r2SCAN meta-GGA gives the (10-11) surface of Ti3NbAl2C2 (space group P3m1) a specific surface energy of 2.32 J/m².

DFT (PBEsol) gives a (021)-oriented surface of Sc$_{6}$TcPd$_{5}$ (space group Cmmm) a specific surface energy of 1.63 J/m².

r2SCAN meta-GGA gives the (20-21) surface of NaSr17Cu18P18 (space group P-3m1) a specific surface energy of 1.04 J/m².

r2SCAN meta-GGA predicts that the (111) surface of PbSi7 (space group P-43m) has a specific surface energy of 1.17 J/m².

r2SCAN+rVV10 predicts that the (10-1) surface of La2ZnTiO6 (space group P21/c) has a specific surface energy of 1.44 J/m².

r2SCAN meta-GGA predicts that a (113)-oriented surface of Ba$_{5}$Rh$_{14}$B$_{10}$ (space group Fmmm) has a specific surface energy of 1.23 J/m².

r2SCAN+rVV10 gives a (0001)-oriented surface of 2H-molybdenum sulfide selenide (space group P6$_{3}$mc) a specific surface energy of 0.21 J/m².

r2SCAN meta-GGA gives the (0001) surface of BaSr7Al12O24Se2 (space group R3m) (remark: may be polar) a specific surface energy of 1.36 J/m².

r2SCAN meta-GGA gives a (211)-oriented surface of CuAl$_{2}$S$_{4}$ (space group Fd-3m) a specific surface energy of 0.41 J/m².

r2SCAN+rVV10 predicts that a (100)-oriented surface of tetragonal thallium indium diselenide (space group I4/mcm) has a specific surface energy of 0.34 J/m².

DFT (PBEsol) gives a (301)-oriented surface of Ti$_{2}$AuBe$_{2}$ (space group P4/mbm) a specific surface energy of 2.55 J/m².

r2SCAN meta-GGA predicts that a (101)-oriented surface of Cu$_{2}$BeSnTe$_{4}$ (space group I-4) has a specific surface energy of 0.41 J/m².